Calculated properties

r2SCAN+rVV10 run on Ba3Hf2S7 (#65) finished: volume = 25.7 Å³/atom